Calculated properties

[r²SCAN+D3(BJ)] HfTiSnS6 (R-3), +2.25% uniaxial deformation along [11-20]: volume = 21.9 Å³/atom